Simulation summary

compound  space group  system  theory  remark  binding energy (positive if they attract) (Zr_Hf(0) + v_Hf(0) → Zr_Hf–v_Hf(0)) [eV]
polar orthorhombic hafnium oxide  Pca2₁  complex of Zr substituting for Hf and a Hf vacancy  r2SCAN meta-GGA  Zr_Hf–v_Hf(0) has rearranged away from the named sites; the host may rearrange around Zr_Hf–v_Hf(0); Zr_Hf–v_Hf can rearrange into a lower defect; v_Hf(0) can rearrange into a lower defect; the host may rearrange around v_Hf(0); v_Hf can rearrange into a lower defect  0.05